{"compound": "AgPtAu₂Al₄", "space_group": "P2₁", "method": "r2SCAN meta-GGA", "remark": "doubtful: the cell and its end members may not have kept one structure", "energy of mixing from AgAuAl2 and PtAuAl2 in the P-1 structure [meV/atom]": -8.750}